Calculated properties

formula, symmetry, system, theory, result
tetragonal Rb₂TiCl₄Br₂, #139, "biaxial ε∥ = +1.6%, (001) plane", PET-OMat-S+D3(BJ) (machine-learned potential), volume 29.3 Å³ per atom
orthorhombic MgZn₄S₃Te₂, #44, -2% uniaxial deformation along [100], RS-DDH, computed smallest direct gap 2.143 eV